First-principles data

With r²SCAN, we obtain for monoclinic Pd₃Ag₈ [C2/m, #12] a ρ of 10.79 g/cm³, a formation energy ΔEcp relative to the most competing phases of 0 meV/atom, a cohesive energy Ec of 3.27 eV per atom and a D(EF) of 0.24 per eV per atom.